hybrid DFT (HSE06) gives CsKMgSnS4 in I222 an atomic volume of 28 Å³/atom.

hybrid DFT (HSE06) gives rubidium thioarsenate in I-43m an atomic volume of 33 Å³/atom.

DFT-PBEsol gives Ag2PdSnF8 in P-1 an atomic volume of 15 Å³/atom.

MACE-MPA-0 (machine-learned potential) gives Ba4TeI4 in C2/m an atomic volume of 49 Å³/atom.

MACE-MPA-0 (machine-learned potential) predicts that Ta3MnRu2 in P4/mmm has an atomic volume of 15 Å³/atom.

optB88-vdW gives Zr2B in C2/m an atomic volume of 17 Å³/atom.

hybrid DFT (HSE06) predicts that Cd2ZnSSe2 in P3m1 has an atomic volume of 26 Å³/atom.

MACE-MPA-0 (machine-learned potential) gives MnIr3Al2 in P-3m1 an atomic volume of 14 Å³/atom.

PET-OMat-S (machine-learned potential) predicts that ZrTiCoNiGe2 in Pm has an atomic volume of 15 Å³/atom.

DFT (r2SCAN) predicts that Pd3ZnIn2 in P4/mmm has an atomic volume of 16 Å³/atom.

DFT (r2SCAN) gives Cs4RbCuSb2 in R-3m an atomic volume of 44 Å³/atom.

DFT (r2SCAN) predicts that HfZr5GaSb2 in Amm2 has an atomic volume of 22 Å³/atom.

hybrid DFT (HSE06) gives V3C2 in P4/mbm an atomic volume of 9 Å³/atom.

DFT-PBEsol predicts that ZrAuIn in F-43m has an atomic volume of 22 Å³/atom.

DFT-PBEsol gives BeCdSi2P4 in Ama2 an atomic volume of 19 Å³/atom.

MACE-MPA-0 (machine-learned potential) predicts that Cu2InSn in Pmc21 has an atomic volume of 18 Å³/atom.

DFT (r2SCAN) predicts that Cs2GeBrCl4I in I4mm has an atomic volume of 34 Å³/atom.

DFT (r2SCAN) gives ZnInPS in R3m an atomic volume of 23 Å³/atom.

DFT (r2SCAN) gives ordered Ta0.5Nb0.5N in P-62m an atomic volume of 11 Å³/atom.

DFT-PBEsol predicts that Zn4Se2TeS in Pm has an atomic volume of 23 Å³/atom.

DFT-PBEsol predicts that Ru2Rh2Co3 in R3m has an atomic volume of 12 Å³/atom.

PET-OMat-S (machine-learned potential) predicts that Mg3ZnLa4Sn4 in C2/m has an atomic volume of 28 Å³/atom.

DFT (r2SCAN) predicts that MgGaAlSe2Te2 in C2 has an atomic volume of 29 Å³/atom.

DFT-PBEsol gives Cu5Pt3Ni6 in Cm an atomic volume of 12 Å³/atom.